* MgInSiN3 (space group C2221): r²SCAN volume 12 A^3/atom
* ScCr2W2O3F9 (space group R32): r²SCAN+U volume 13 A^3/atom
* CuSi2O5 (space group C2/m): r²SCAN+U+rVV10 volume 14 A^3/atom
* ScCrF$_6$ (space group Fm-3m): r²SCAN+U volume 15 A^3/atom